Calculated properties

| formula | space group | case | method | work function [eV] |
|---|---|---|---|---|
| As2 Ti1 | Pnnm, No. 58 | (110) slab | DFT-r2SCAN | 4.75 |
| Pt3Cd | Cmmm | (010) surface | DFT-PBE | 4.81 |
| Ac1 Ge2 Ni1 | Cmcm, No. 63 | (001) slab, no spin | DFT-r2SCAN | 3.57 |
| B2 Rh3 Sr1 | P6/mmm, No. 191 | (10-10) slab | DFT-PBE | 2.69 |
| NaAlGe | P4/nmm | (001) surface | DFT-r2SCAN | 2.07 |
| B3 W1 | P-3m1, No. 164 | (10-11) slab | DFT-r2SCAN | 4.67 |
| Hf1 Os1 Pt2 | P-3m1, No. 164 | (0001) slab | DFT-r2SCAN | 4.80 |
| Ba1 Ru2 Sb2 | I4/mmm, No. 139 | (001) slab | r2SCAN+rVV10 | 1.68 |
| Ni1 Si1 Sr1 | Pnma, No. 62 | (100) slab, no spin | DFT-r2SCAN | 3.72 |
| Pa1 Th3 | Pm-3m, No. 221 | (111) slab | DFT-PBE | 3.39 |
| WGe2 | I4/mmm | (110) surface | r2SCAN+rVV10 | 4.39 |
| K1 Pt2 | Fd-3m, No. 227 | (110) slab | DFT-PBE | 3.62 |
| Re1 Rh1 | Pmma, No. 51 | (100) slab | DFT-r2SCAN | 5.28 |
| Bi1 Th1 Zr3 | I4/mmm, No. 139 | (001) slab | r2SCAN+rVV10 | 2.60 |
| C1 O4 Sc5 | I4/m, No. 87 | (110) slab | DFT-r2SCAN | 2.68 |
| Cu1 Sb3 Zr5 | P63/mcm, No. 193 | (11-20) slab | DFT-r2SCAN | 4.01 |